LDA run on C4 Hf3 Mo1 (Cmmm) finished: volume = 11.4 Å³ per atom
HSE06 run on CsKPdICl3 (Pm) finished: highest zone-centre vibration of the computed cell = 319.9 cm⁻¹, energy of mixing from CsKPdCl4 and CsKPdI4 in the Pmmm structure = 4.923 meV/atom
PBEsol run on C2 Ge1 Sb1 Ti4 (P-6m2) finished: density of states within about 0.2 eV of the Fermi level = 0.537 states/eV per atom
r²SCAN+D3(BJ) run on Ga2Al4P5As (P3m1) finished: calculated band gap = 1.65 eV
MVS run on Ba1 Bi2 Li4 (R-3m) finished: hole mass (harmonic mean over directions) = 0.344 m_e
HISS run on CsSrBiBr6 (P312), +0.8% biaxial strain in the (11-20) plane finished: calculated band gap = 4.81 eV
PBEsol run on Sc3AgAl2 (P4/mmm) finished: shear modulus (Hill average) = 36.99 GPa, Young's modulus (Hill average) = 96.71 GPa, elastic constant C11 = 116.4 GPa, elastic constant C12 = 52.90 GPa, elastic constant C13 = 80.00 GPa, elastic constant C33 = 95.08 GPa
r²SCAN+D3(BJ) run on ordered Si0.5Ge0.5N (Pmn21) finished: volume = 13.4 Å³ per atom
vdW-DF-C09 run on NbInSn (Cmcm) finished: density of states within about 0.2 eV of the Fermi level = 0.386 states/eV per atom
r²SCAN run on Ba1 Bi1 Cs1 (P4/nmm) finished: highest zone-centre vibration of the computed cell = 106.7 cm⁻¹
HSE06 run on Hf3 Pt1 S3 Se5 (P3m1), +2% isotropic strain within the (0001) plane finished: calculated smallest direct gap = 1.590 eV
PET-MAD-S 1.6 (machine-learned potential) run on Al2 Si4 W3 (C2) finished: volume = 13.8 Å³ per atom
PBEsol+D3 run on GeS2 (Fdd2), +0.8% uniaxial strain along [010] finished: calculated band gap = 2.37 eV [expt.: unstrained GeS2 (phase not stated): band gap = 3.4 eV]
TM run on L10 PtMn finished: density of states within about 0.4 eV of the Fermi level = 0.467 states/eV per atom, largest spin moment on one atom = 3.756 μB [expt.: ordered moment = 4.3 μB (for Mn, neutron diffraction)]
r²SCAN+D3(BJ)-ATM run on Br3 Cl1 K2 O2 Os1 (Fmm2) (remark: doubtful) finished: mean electron mass = 0.86 electron masses
HSE06 run on C1 Ge2 Pb2 Sn1 (I-4m2), shear strain of +5.4% between the [001] and [110] directions finished: calculated band gap = 0.00 eV
rVV10 run on W2TiMoSe8 (P3m1) finished: energy of formation = -0.61 eV per atom
HSE06 run on Cl1 Gd1 Te1 (P4/nmm) finished: mean electron mass = 0.36 electron masses
r²SCAN run on ordered Rb0.5Na0.5CaP (P4mm) finished: calculated band gap = 1.55 eV
CHGNet 0.3.0+D3(BJ) (machine-learned potential) run on orthorhombic perovskite LaGaO3, +0.75% isotropic strain within the (001) plane finished: energy relative to the unstrained cell = 0.972 meV/atom, mean in-plane stress, positive in tension = 1.688 GPa
rVV10 run on Cd1 O4 Sn3 (Pmm2) (remark: without LO-TO splitting) finished: top optical phonon = 472 cm⁻¹
HSE06 run on ordered Sc0.625In0.375N (Immm) finished: calculated band gap = 1.71 eV
HSE06 run on Mo3 Ta2 (Fmmm) finished: lowest optical phonon at the zone centre (negative if imaginary) = 84.09 cm⁻¹
HSE06 run on Cu1 Sn2 (Fm-3m) (remark: doubtful) finished: density of states within about 0.2 eV of the Fermi level = 0.463 states/eV per atom, mean Fermi velocity = 11.54 10⁵ m/s
PBEsol on HSE06 bands + spin-orbit coupling run on SiP (P-3m1) finished: electron mobility at 300 K (mean over directions) = 215.6 cm²/(V s), electron mobility at 300 K (in the basal plane) = 191.5 cm²/(V s), electron mobility at 300 K (along c) = 264.0 cm²/(V s)
r²SCAN+D3(BJ) run on ordered LiCl0.75Br0.25 (Pm-3m) finished: static permittivity = 14.0
OFR2 run on Rb1 Se2 V1 (I-4m2) (remark: doubtful: it includes the strain energy of another functional's geometry) finished: energy of formation = -0.92 eV per atom
TM run on Hf2 N4 W1 Zr1 (Pmm2) finished: density of states within about 0.2 eV of the Fermi level = 0.359 states/eV per atom
MACE-MPA-0 (machine-learned potential) run on YZrSnC (P63mc) finished: bulk modulus = 81 GPa
MACE-MPA-0 (machine-learned potential) run on Bi1 Ca1 I1 O2 (Cmcm) finished: volume = 22.2 Å³ per atom
r²SCAN+rVV10 run on O4 Si1 Sr2 (P21/m) finished: calculated band gap = 5.30 eV
DD-PBE0 run on Cl1 Ga1 Te1 (P21/m) finished: calculated smallest direct gap = 2.492 eV